Computed values

compound	symmetry	case	method	remark	defect formation energy [eV]
HfZrSi2O8	I-4m2	neutral Si vacancy (site 1 of 2), 36-atom cell, from the pure elements	r2SCAN meta-GGA	doubtful: it includes the strain energy of another functional's geometry	15.77
monoclinic tungsten molybdenum nitride (W₆MoN₇)	Cm	neutral N vacancy defect (VN) (site 4 of 7), 42-atom host supercell, chemical potentials taken from the elemental phases	SevenNet-0 (machine-learned potential)	-	0.94
monoclinic Ga₃AsBi₂	Cm	neutral Ga on the As site (GaAs), 30-atom host supercell, chemical potentials taken from the elemental phases	GGA-PBE	doubtful: it includes the strain energy of another functional's geometry	1.08
trigonal SnSi₅C₆	P3m1	neutral C vacancy defect (VC) (site 1 of 6), 48-atom host supercell, chemical potentials taken from the elemental phases	GGA-PBEsol	-	3.69
monoclinic ordered GaP₀.₈As₀.₂	Cm	neutral As on the P site (AsP) (site 3 of 4), 30-atom host supercell, chemical potentials taken from the elemental phases	GGA-PBEsol	-	0.22
ferroelectric lithium tantalate	R3c	neutral interstitial H atom (Hᵢ), 40-atom host supercell, chemical potentials taken from the elemental phases	r²SCAN+rVV10	doubtful: it includes the strain energy of another functional's geometry	1.64
cubic scandium iridium silicide (Sc₄Ir₇Si₆)	Im-3m	neutral interstitial N atom (Nᵢ), 34-atom host supercell, chemical potentials taken from the elemental phases	r2SCAN meta-GGA	-	0.83
WMo2C3	P-6m2	neutral N interstitial, 24-atom cell, from the pure elements	DFT-LDA	doubtful: it includes the strain energy of another functional's geometry	2.41
In2GaP3	P3m1	neutral Ga vacancy, 24-atom cell, from the pure elements	r²SCAN+D3(BJ)-ATM	doubtful: it includes the strain energy of another functional's geometry	4.58
monoclinic titanium niobium tantalum carbide (TiNb₂TaC₄)	P2/m	neutral Ti vacancy defect (VTi), 32-atom host supercell, chemical potentials taken from the elemental phases	PET-OMat-S (machine-learned potential)	-	5.33
monoclinic In₃Al₃AsSb₅	Pm	neutral As on the Sb site (AsSb) (site 4 of 5), 24-atom host supercell, chemical potentials taken from the elemental phases	PET-OMAD-S (machine-learned potential)	-	-0.32
hexagonal lanthanum chloride	-	neutral Cl vacancy defect (VCl), 24-site supercell, μ_La at the La-rich limit	GGA-PBEsol	-	0.55
rhombohedral gold chromium sulfide (AuCrS₂)	R-3m	neutral Cr vacancy defect (VCr), 32-atom host supercell, chemical potentials taken from the elemental phases	SevenNet-l3i5 (machine-learned potential)	-	3.03
LaYAl2O6	R32	neutral O vacancy (5-fold site), 40-atom cell, from the pure elements	GGA-PBEsol	doubtful: it includes the strain energy of another functional's geometry	6.63
orthorhombic niobium molybdenum rhenium sulfide (Nb₂MoReS₈)	Pmm2	neutral Mo on the Nb site (MoNb) (site 1 of 2), 24-atom host supercell, chemical potentials taken from the elemental phases	MACE-MPA-0 (machine-learned potential)	doubtful: it includes the strain energy of another functional's geometry	0.53
rutile ruthenium(IV) oxide	-	neutral O vacancy defect (VO), 24-site supercell, μ_Ru at the Ru-rich limit	vdW-DF-cx	doubtful: it includes the strain energy of another functional's geometry	2.30
scheelite lanthanum niobate	-	neutral Nb self-interstitial (Nbᵢ), 24-atom host supercell, chemical potentials taken from the elemental phases	MS2	doubtful: it includes the strain energy of another functional's geometry	2.88
orthorhombic RuCuAl₂ intermetallic	Amm2	neutral Cu on the Al site (CuAl) (next to 6 Cu and 2 Ru), 24-atom host supercell, chemical potentials taken from the elemental phases	GGA-PBEsol	-	0.88
rhombohedral ordered Sn₀.₁₂₅Ge₀.₆₂₅Si₀.₂₅	R3m	neutral Si on the Ge site (SiGe) (site 4 of 5), 32-atom host supercell, chemical potentials taken from the elemental phases	PET-OMat-S (machine-learned potential)	-	0.07
monoclinic ordered AlSe₀.₇₅S₀.₂₅	Cm	neutral Al on the S site (AlS), 32-atom host supercell, chemical potentials taken from the elemental phases	LAK	doubtful: it includes the strain energy of another functional's geometry	5.26
15R-silicon carbide	R3m	neutral C self-interstitial (Cᵢ), 40-site supercell, μ_C at the C-rich limit	SevenNet-0 (machine-learned potential)	-	3.92
monoclinic GaAl₃B₂As₆	Cm	neutral As vacancy defect (VAs) (site 2 of 6), 36-atom host supercell, chemical potentials taken from the elemental phases	GGA-PBE	-	2.63
tetragonal barium strontium niobium oxide (BaSrNb₂O₆)	P4/mmm	neutral O vacancy defect (VO) (6-fold site), 30-atom host supercell, chemical potentials taken from the elemental phases	SevenNet-l3i5 (machine-learned potential)	-	5.91
monoclinic SnGe₃Se₃Te	Pm	neutral Sn on the Ge site (SnGe) (site 2 of 3), 32-atom host supercell, chemical potentials taken from the elemental phases	DFT-LDA	-	-0.22